First-principles data

Al incorporated on the Si sublattice in fluorite-type cobalt disilicide (space group Fm-3m) (1 in 16) was studied in DFT-PBE (remark: doubtful: it includes the strain energy of another functional's geometry), where its substitution energy equals 0.15 eV.